First-principles data

[HSE06, with r2SCAN's spin-orbit correction] HgZnS₂ (space group #33), light: 638, lifetime: 1, gap: HSE06, bands: semilocal, electron mobility: 549, hole mobility: 25 (remark: with an input set by hand): calculated energy gap of the cell's light-absorbing material = 1.75 eV
[HSE06, with r2SCAN's spin-orbit correction] Cu₂MgGeSe₄ (space group #82), light: sun, lifetime: 1, gap: HSE06, bands: semilocal: calculated energy gap of the cell's light-absorbing material = 1.27 eV
[HSE06, with r2SCAN's spin-orbit correction] Cd2Al4SnGeAs8 (space group P-42m), light: sun, lifetime: 1, gap: HSE06, bands: semilocal: calculated energy gap of the cell's light-absorbing material = 1.45 eV
[HSE06, with r2SCAN's spin-orbit correction] MgHgTe₂ (space group #122), light: sun, lifetime: 1, gap: HSE06, bands: semilocal: calculated energy gap of the cell's light-absorbing material = 1.39 eV
[HSE06, with r2SCAN's spin-orbit correction] TeS₇ (space group #4), light: 450, lifetime: 1, gap: HSE06, bands: semilocal: calculated energy gap of the cell's light-absorbing material = 2.52 eV
[HSE06, with r2SCAN's spin-orbit correction] In13P11S3 (space group P3), light: lamp, lifetime: 1, gap: HSE06, bands: semilocal: calculated energy gap of the cell's light-absorbing material = 1.64 eV
[HSE06, with r2SCAN's spin-orbit correction] SbI2Cl (space group P-1), light: 405, lifetime: 1, gap: HSE06, bands: semilocal: calculated energy gap of the cell's light-absorbing material = 3.02 eV
[HSE06, with r2SCAN's spin-orbit correction] chalcopyrite LiInTe₂, light: lamp, lifetime: 1, gap: HSE06, bands: semilocal: calculated energy gap of the cell's light-absorbing material = 2.04 eV [expt.: band gap = 1.46 eV (chalcopyrite)]
[HSE06, with r2SCAN's spin-orbit correction] Cu2SiSeS2 (space group Imm2): calculated energy gap of the cell's light-absorbing material = 1.26 eV
[HSE06, with r2SCAN's spin-orbit correction] RhOF (space group #31), light: 405, lifetime: 1, gap: HSE06, bands: semilocal: calculated energy gap of the cell's light-absorbing material = 2.07 eV
[HSE06, with r2SCAN's spin-orbit correction] MgZn₄Te₅ (space group #160), light: 520, lifetime: 1, gap: HSE06, bands: semilocal: calculated energy gap of the cell's light-absorbing material = 2.17 eV
[HSE06, with r2SCAN's spin-orbit correction] MgZn₂Se₃ (space group #44), light: 450, lifetime: 1, gap: HSE06, bands: semilocal: calculated energy gap of the cell's light-absorbing material = 2.65 eV
[HSE06, with r2SCAN's spin-orbit correction and a shift set by hand] TeS2 (space group P21212), light: 520, lifetime: 1, gap: HSE06, bands: semilocal, shift: 0.22 (remark: with an input set by hand): calculated energy gap of the cell's light-absorbing material = 1.88 eV
[HSE06, with r2SCAN's spin-orbit correction] Ga₆AlAs₇ (space group #146), light: sun, lifetime: 1, gap: HSE06, bands: hse06: calculated energy gap of the cell's light-absorbing material = 1.47 eV
[HSE06, with r2SCAN's spin-orbit correction] CdZn₃Si₄As₈ (space group #1): calculated energy gap of the cell's light-absorbing material = 1.66 eV
[HSE06, with r2SCAN's spin-orbit correction] Ca₂MgZnAs₂Cl₂ (space group #156), light: 450, lifetime: 1, gap: HSE06, bands: semilocal: calculated energy gap of the cell's light-absorbing material = 2.11 eV